amorphous SiO2 surface of 4.1 OH/nm² carrying the O-WF5* product of the WF6 step O-H* + WF6 → O-WF5* + HF, reaction WF5* + H2 → WHF4* + HF, simulation cell cross-section 1.45 nm² by ωB97M-V//r2SCAN+rVV10 (remark: not checked against measurements; one patch of a glass that a learned potential made; the reference surface relaxed to a lower form; the slab has a lower form) → activation barrier from the adsorbed state 1.74 eV, ΔETS (vs. separated reactants) 1.68 eV, ΔEr for forming the adsorbed products from the non-interacting reactants 1.03 eV, overall reaction energy, separated reactants to separated products 1.25 eV, reaction energy from the separated reactants to the separated products, with the surface annealed 1.11 eV, product desorption energy 0.22 eV
otherwise hydrogen-covered silicon (001)-(2×1) surface, reaction CH3* + H* → CH4(g) (recombinative desorption) at the two atoms of one dimer (Si-CH3 and Si-H), periodic surface cell, 2.36 nm² by HSE06-D3(BJ)//r2SCAN+rVV10 with a ωB97M-V cluster correction (remark: r2SCAN+rVV10 missed its lab check on barriers) → reaction barrier 3.16 eV, reverse barrier from the adsorbed products 1.28 eV